Calculated properties

NbMoTaVO<sub>8</sub> [Cmm2]
functional: CHGNet 0.3.0 (machine-learned potential)
aggregate shear-wave velocity V<sub>S</sub>: 2.688 km s⁻¹
θ<sub>D</sub>^el: 392.5 K

ZnMgAl<sub>4</sub>O<sub>8</sub> [F-43m]
functional: MACE-MPA-0 (machine-learned potential)
aggregate shear-wave velocity V<sub>S</sub>: 4.992 km s⁻¹
θ<sub>D</sub>^el: 775.5 K